DFT results

Calculations on the Zr-Ti-Cu compound Zr$_2$TiCu$_3$ [P4/mmm] with PBEsol yield a N(E) within ~0.2 eV of E$_F$ of 1.226 states/eV per atom, a spin polarization near the Fermi level of 2.76 %, a G$_{VRH}$ of 27.21 GPa, a modulus of elasticity (Hill average) of 76.45 GPa, a C$_{11}$ of 149.8 GPa and a C$_{12}$ of 117.3 GPa. With vdW-DF-C09, we obtain for Sn$_4$C$_3$O [R$\bar{3}$m] a N(E) within ~0.2 eV of E$_F$ of 0.219 states/eV per atom. With HSE06, we obtain for Sr$_2$TaZrO$_6$ (strontium tantalum zirconium oxide) [R$\bar{3}$] (lattice parameters set to Ca$_2$TaZrO$_6$ values) a N(E) within ~0.2 eV of E$_F$ of 0.179 states/eV per atom. Calculations on Hf$_3$NbCN$_2$ [Imm2] (under uniaxial strain of -1% in the [001] direction) with r2SCAN yield a N(E) within ~0.2 eV of E$_F$ of 0.424 states/eV per atom, an energy relative to the unstrained structure of 1.741 meV/atom and a uniaxial tensile stress (negative in compression) of -4.012 GPa.